{"formula": "bare TiN(100) slab", "case": "reaction Ru(tmm)(CO)3 → Ru(tmm)(CO)2* + CO* (Ru(tmm)(CO)3 = tricarbonyl(trimethylenemethane)ruthenium) at a full inhibitor layer of 1,3-dimethylimidazol-2-ylidene (bound by IMe → C5H7N2* + ½ H2; 3.4 per nm²), 10 Pa gas pressure, 1.78 nm² cell", "xc": "transition-state theory on optB88-vdW//r2SCAN+rVV10", "remark": "not checked against measurements; a product has no bond to the surface, and might desorb; an unconfirmed saddle; its electronic state is in doubt; with estimated vibrations", "log10 of the reverse rate constant in s⁻¹ (250 °C)": 5.3}
{"formula": "dried amorphous SiO2, with strained, exposed Si and 1.4 free OH per nm²", "case": "reaction [C6H5N]H* + Ru(EtCp)2 → [C6H5N]Ru(EtCp)* + EtCpH (Ru(EtCp)2 = bis(ethylcyclopentadienyl)ruthenium) at a full inhibitor layer of aniline (bound by aniline → C6H6N* + H*; 1.4 per nm²), 1.45 nm² cell", "xc": "ωB97M-V//r2SCAN+rVV10", "remark": "not checked against measurements; one patch of a glass that a learned potential made; the slab has a lower form", "transition-state energy (relative to the separated reactants) [eV]": 2.19, "activation barrier (from the adsorbed state) [eV]": 3.27, "reaction energy (from the separated reactants to the adsorbed products) [eV]": 1.11, "reaction energy (from the separated reactants to the separated products) [eV]": 2.06}
{"formula": "bare Cu(111) slab", "case": "H2O adsorbed on a full inhibitor layer of butyl(dimethylamino)dimethylsilane (bound by SiMe2(nBu)(NMe2) → SiC8H20N* + ½ H2; 1.3 per nm²), 10 Pa gas pressure, 1.48 nm² cell", "xc": "transition-state theory on optB88-vdW//r2SCAN+rVV10", "remark": "r2SCAN+rVV10 missed its lab check on layers' densities and losses", "log10 of the equilibrium fractional coverage by the intact molecule, ignoring reactions (250 °C)": -5.9}
{"formula": "a-HfO₂ slab with 6.7 surface OH per nm²", "case": "reaction MoO2Cl2 → MoO2Cl* + Cl* at a full inhibitor layer of bis(dimethylamino)dimethylsilane (bound by SiMe2(NMe2)2 + H* → SiC4H12N* + C2H7N; 1.7 per nm²), less one molecule per cell,, 10 Pa gas pressure, 1.19 nm² cell", "xc": "transition-state theory on rev-vdW-DF2//r2SCAN+rVV10", "remark": "not checked against measurements; from a constrained structure, not a true saddle; in the adsorbed product the ligand only bridges to the surface; no saddle was found; one patch of a glass that a learned potential made; the product can fall back, so it assumes a further step that takes 1 s; with estimated vibrations", "log10 of the net rate per site in s⁻¹, ignoring competing reactions (250 °C)": -2.8, "log10 of the net rate per site in s⁻¹, ignoring competing reactions (400 °C)": -5.2, "log10 of the net rate per site in s⁻¹, ignoring competing reactions (550 °C)": -6.8}
{"formula": "bare W(110) slab", "case": "reaction MoCl5 → MoCl4* + Cl* at a full inhibitor layer of imidazole (bound by imidazole → C3H3N2* + ½ H2; 6.1 per nm²), less one molecule per cell,, 10 Pa gas pressure, 1.48 nm² cell", "xc": "transition-state theory on rev-vdW-DF2//r2SCAN+rVV10", "remark": "not checked against measurements; each molecule is taken to wait as the bound ion; the adsorbed precursor is ionized, so this holds only at about one per cell; the inhibitors move aside, over an unknown barrier; with estimated vibrations", "log10 of the forward rate per site in s⁻¹, ignoring the reverse reaction (400 °C)": 4.1}
{"formula": "hydroxylated h-La₂O₃(0001) with 10.0 OH nm⁻²", "case": "reaction HfCl4 → HfCl3* + Cl* at a full inhibitor layer of aniline (bound by aniline + OH* → C6H6N* + H2O; 3.3 per nm²), less one molecule per cell,, 10 Pa gas pressure, 1.20 nm² cell", "xc": "transition-state theory on optB88-vdW//r2SCAN+rVV10", "remark": "not checked against measurements; from a constrained structure, not a true saddle; other bonds change too; the inhibitors move aside, over an unknown barrier; the slab has a lower form; the surface has many forms, and lower ones may exist; with estimated vibrations", "log10 of the net rate per site in s⁻¹, ignoring competing reactions (150 °C)": 4.1, "log10 of the net rate per site in s⁻¹, ignoring competing reactions (250 °C)": 4.0, "log10 of the net rate per site in s⁻¹, ignoring competing reactions (350 °C)": 2.8}
{"formula": "bare Ru(0001)", "case": "reaction HfCl4 → HfCl3* + Cl* at a full inhibitor layer of benzenethiol (bound by PhSH → C6H5S* + ½ H2; 1.9 per nm²), less one molecule per cell,, 1.57 nm² cell", "xc": "r2SCAN+rVV10", "remark": "not checked against measurements", "transition-state energy (relative to the separated reactants) [eV]": -2.74, "activation barrier (from the adsorbed state) [eV]": 0.23, "shift of the transition-state energy by the inhibitor (inhibited less uninhibited surface, each at its best site) [eV]": 0.08, "reaction energy (from the separated reactants to the adsorbed products) [eV]": -2.87}